DFT results

Ba<sub>3</sub>ZrHf<sub>2</sub>O<sub>9</sub> [P4/mmm, tetragonal], +3% strain along the [001] axis, no transverse cell relaxation
functional: PET-MAD-S 1.6+D3(BJ) (machine-learned potential)
strain-induced change in total energy: 12.19 meV atom⁻¹
σ<sub>uniaxial</sub> (tensile > 0): 8.451 GPa